Simulation summary

When a Si atom (bonded to 3 O at 1.66 to 1.70 Å and 1 Si at 2.39 Å; 1.5 Å from the defect's centre; 1.9 Å into the amorphous SiO2 from the interface) at an O vacancy (charge 0; 3.1 Å into the amorphous SiO2 from the interface) in a stack of SiO2 on 4H-SiC(11-20) is calculated with PBEsol ΔSCF on HSE06 geometries (remark: atoms' shifts narrowly missed their lab check; one small model of the interface; the frozen core made Si's shifts 12% too large in test molecules; includes this model's interface dipole), the core-level Si 2p binding-energy shift (relative to the mean line inside the 4H-SiC without the defect) is 1.33 eV, the initial-state part of the Si 2p shift (relative to the mean line inside the 4H-SiC without the defect) is 0.60 eV and the final-state (screening) part of the Si 2p shift (relative to the mean line inside the 4H-SiC without the defect) is 0.73 eV.
We ran r2SCAN on a Ga atom (bonded to 4 O; 3.54 Å from the defect) at an O vacancy (charge +2; the missing O was bonded to 2 In and 1 Zn; nearest metals In at 2.2 Å, In at 2.3 Å, Zn at 2.5 Å, Zn at 2.9 Å and Ga at 3.5 Å) in a-In–Ga–Zn–O with cation ratio In:Ga:Zn = 2:1:2 (remark: not checked against measurements; a learned potential made the glass; without the cell's charged background, about 0.2 eV higher per unit of positive charge; with the core hole its sign may differ) and found that its initial-state Ga 1s binding-energy shift (relative to its element's mean in the defect-free film) is 0.40 eV and its initial-state Ga 1s binding-energy shift (relative to the same atom without the defect) is 0.21 eV.